DFT results

DFT-r2SCAN gives Ag2RuO2(AsO4) in C2/m a mass density of 6.03 g/cm3, a signed distance to the hull of all other phases (positive above) of 64 meV per atom and an E_coh per atom of 4.04 eV/atom.